Simulation summary

C₁₀H₁₂CuN₈O (P-1, triclinic) by r2SCAN+rVV10 -> ⟨q_Bader⟩(Cu) 1.14 e, ⟨q_Bader⟩(C) 0.20 e, ⟨q_Bader⟩(O) -1.27 e, ⟨q_Bader⟩(N) -0.51 e, ⟨q_Bader⟩(H) 0.18 e
Sr₂Ca₃Au₂ (C2/m, monoclinic) by r2SCAN -> ⟨q_Bader⟩(Sr) 1.12 e, ⟨q_Bader⟩(Ca) 0.90 e, ⟨q_Bader⟩(Au) -2.46 e
Tl₂NiInF₆ (Fm-3m, cubic) by r2SCAN+U -> ⟨q_Bader⟩(Tl) 0.85 e, ⟨q_Bader⟩(Ni) 1.44 e, ⟨q_Bader⟩(In) 1.70 e, ⟨q_Bader⟩(F) -0.81 e
C₁₀H₁₅N₃OS (P-1, triclinic) by r2SCAN+rVV10 -> ⟨q_Bader⟩(C) 0.36 e, ⟨q_Bader⟩(H) 0.09 e, ⟨q_Bader⟩(O) -1.26 e, ⟨q_Bader⟩(N) -1.30 e, ⟨q_Bader⟩(S) 0.15 e
Zr3RuS6 (R-3) by r2SCAN -> ⟨q_Bader⟩(Zr) 1.99 e, ⟨q_Bader⟩(Ru) 0.62 e, ⟨q_Bader⟩(S) -1.10 e
Ca2Rh5B4 (Fmmm) by r2SCAN -> ⟨q_Bader⟩(Ca) 1.42 e, ⟨q_Bader⟩(Rh) -0.49 e, ⟨q_Bader⟩(B) -0.10 e
Y₂InGe₂ (Cmmm, orthorhombic) by r2SCAN -> ⟨q_Bader⟩(Y) 1.56 e, ⟨q_Bader⟩(In) -0.79 e, ⟨q_Bader⟩(Ge) -1.16 e
CoPd6Cu (Fm-3m) by r2SCAN -> ⟨q_Bader⟩(Co) 0.57 e, ⟨q_Bader⟩(Pd) -0.15 e, ⟨q_Bader⟩(Cu) 0.31 e